Simulation summary

DFT-PBEsol run on D022 tantalum trialuminide finished: density of states within about 0.4 eV of the Fermi energy = 0.189 states/eV per atom
vdW-DF-cx run on Cu4KS3 (P4/mmm), Se_{S} (8-fold site), on 1 of 12 sublattice sites (remark: doubtful) finished: density of states within about 0.4 eV of the Fermi energy = 0.384 states/eV per atom
DFT-r2SCAN run on WV2C3 (P-62c) finished: density of states within about 0.4 eV of the Fermi energy = 0.735 states/eV per atom
DFT-PBEsol run on CoLaSi (P4/nmm), Si_{Co}^0, periodic cell with 24 atoms finished: density of states within about 0.4 eV of the Fermi energy = 0.730 states/eV per atom, spin polarization P close to the Fermi level = 12.10 %, highest spin magnetic moment among all atomic sites = 0.447 μB
LAK run on MoW2C3 (P-6m2), W_{Mo}^0, periodic cell with 24 atoms finished: density of states within about 0.4 eV of the Fermi energy = 0.140 states/eV per atom
DFT-PBE run on Ir2RuSc3P3 (Amm2) finished: density of states within about 0.4 eV of the Fermi energy = 0.468 states/eV per atom
LAK run on cubic Laves phase Ir2Sc, Gd_{Sc}, on 1 of 8 sublattice sites finished: density of states within about 0.4 eV of the Fermi energy = 0.696 states/eV per atom, spin polarization P close to the Fermi level = 1.77 %, net spin magnetisation per cell = 6.979 μB, highest spin magnetic moment among all atomic sites = 6.753 μB
DFT-PBE run on Mo6PtAl (Pm-3), neutral C interstitial, 32-atom cell finished: density of states within about 0.4 eV of the Fermi energy = 0.651 states/eV per atom